HfZrZn4 [F-43m, no. 216], Y_Hf defect, substitution level 1/4
functional: hybrid DFT (HSE06)
density of states within about 0.4 eV of the Fermi level: 0.745 states/eV per atom

RhPtNiGa [F-43m, no. 216], (110) face, 6.3-Å-thick slab
functional: N12
theoretical band gap: 0.00 eV

Rb3CrF6 [Fm-3m]
functional: DFT (r2SCAN)
largest spin moment on one atom: 2.546 μB

Y3AlO [Pm-3m], La substituting for Y, 1 in 24
functional: DFT (r2SCAN)
lattice constant a: 4.734 Å
mean distance from the doped site to its 2 nearest neighbours: 2.509 Å
change in volume per atom: 0.943 %

MnFe2PtNi12 [I4/mmm, no. 139], Pt_Fe[0] defect, 32-atom supercell
functional: DFT-PBEsol
density of states within about 0.4 eV of the Fermi level: 1.124 states/eV per atom
spin polarisation near the Fermi level: -37.05 %
net spin moment of the cell: 30.98 μB
largest spin moment on one atom: 3.353 μB

Y2BiSbO8 [Cmmm], (010) surface, 7.2 Å film
functional: DFT-PBEsol
electron affinity: 6.45 eV

L21 VNi2Al, (110) face, 6.1-Å-thick slab
functional: mBEEF
density of states within about 0.2 eV of the Fermi level: 1.046 states/eV per atom

SrCuP [P-6m2, no. 187], Ba_Sr defect, substitution level 1/8
functional: DFT (r2SCAN)
density of states within about 0.4 eV of the Fermi level: 0.204 states/eV per atom

Ti2NbRu3 [P4/mmm, no. 123]
functional: mBEEF
density of states within about 0.4 eV of the Fermi level: 0.583 states/eV per atom

Cu2InSb [Pmc2_1, no. 26]
functional: vdW-DF-cx
theoretical band gap: 0.00 eV

Ca5S4Se [C2/m, no. 12]
functional: MS1
theoretical band gap: 2.89 eV

Fe4PtPd3 [Pmma, no. 51], Pt_Pd[0] defect (site 3 of 3), 32-atom host supercell, chemical potentials taken from the elemental phases
functional: DFT-PBEsol
defect formation energy: -0.33 eV

Ag4In5 [C2/m, no. 12], (100) face, 10.0-Å-thick slab
functional: DFT-PBEsol
work function: 4.14 eV

Sc5As4Se [I4/m, no. 87], (110) face, 6.0-Å-thick slab
functional: BEEF-vdW
remark: doubtful: it includes the strain energy of another functional's geometry
surface energy: 1.15 J/m2

Nb6SnWS16 [Pm, no. 6]
functional: rev-vdW-DF2
remark: doubtful: the average over energy may be far from the value at the Fermi level itself, and can even change the other way
density of states within about 0.4 eV of the Fermi level: 0.647 states/eV per atom

MoW3 [Fm-3m, no. 225]
functional: DFT (r2SCAN)
density of states within about 0.4 eV of the Fermi level: 0.457 states/eV per atom
shear modulus (Hill average): 152.2 GPa
Young's modulus (Hill average): 392.1 GPa
energy of mixing from Mo and W in the Im-3m structure: -4.079 meV/atom
Poisson's ratio (Hill average): 0.288
longitudinal speed of sound in a polycrystal: 5.490 km/s

BaYPt2 [P4/mmm], (110) surface, 7.5 Å film
functional: hybrid DFT (HSE06)
theoretical band gap: 0.00 eV

Pt5Pd [P4/mmm, no. 123], (110) face, 3.9-Å-thick slab
functional: DFT (r2SCAN)
theoretical band gap: 0.00 eV

Rh2CuAl3 [P4/mmm, no. 123]
functional: hybrid DFT (HSE06)
remark: doubtful: it includes the strain energy of another functional's geometry
energy of formation: -0.98 eV/atom

SrSb2 [P2_1/m, no. 11], Zr_Sr defect, substitution level 1/8
functional: hybrid DFT (HSE06)
density of states within about 0.4 eV of the Fermi level: 0.247 states/eV per atom

ScNbGe [I4/mmm], (001) surface, 7.4 Å film
functional: r2SCAN+SOC
work function: 2.91 eV

Ti3FeRh2 [P4/mmm, no. 123], (101) face, 5.6-Å-thick slab
functional: PET-OMat-S (machine-learned potential)
surface energy: 2.14 J/m2

YSc2O4 [Cmcm, no. 63], N_O defect (next to 2 Sc and 2 Y), substitution level 1/24
functional: HSE12
density of states within about 0.4 eV of the Fermi level: 0.092 states/eV per atom

Ba2Mn2CoNiP4 [C222, no. 21]
functional: MACE-MPA-0 (machine-learned potential)
volume: 18.5 Å³/atom

Heusler HfCu2Al [Fm-3m, no. 225], Cu_Al[0] defect, 32-atom supercell
functional: HSE12s
density of states within about 0.4 eV of the Fermi level: 0.216 states/eV per atom

Li2ThTl2S4 [C2/m, no. 12], Tl_i[0] defect, 36-atom supercell
functional: DFT (r2SCAN)
largest shift of a host atom: 0.630 Å

PtPd2Au [C2/m, no. 12]
functional: DFT (r2SCAN)
shortest distance between two atoms: 2.780 Å

Nb2VC2 [C2/m, no. 12], (001) face, 11.0-Å-thick slab
functional: v2-sregTM
density of states within about 0.2 eV of the Fermi level: 0.642 states/eV per atom

chalcopyrite AgInSe2 [I-42d], Hg substituting for In, 1 in 10
functional: hybrid DFT (HSE06)
substitution energy: 2.05 eV

Ti6C5F [C2/m, no. 12]
functional: DFT (r2SCAN)
density of states within about 0.4 eV of the Fermi level: 0.311 states/eV per atom

CdZnS2 [Cm, no. 8], (010) face, 9.8-Å-thick slab
functional: PET-MAD-S 1.6 (machine-learned potential)
surface energy: 0.48 J/m2

Ag2Zn2Sn [P4/mbm], (101) surface, 10.7 Å film
functional: HSE12s
remark: doubtful
density of states within about 0.2 eV of the Fermi level: 0.245 states/eV per atom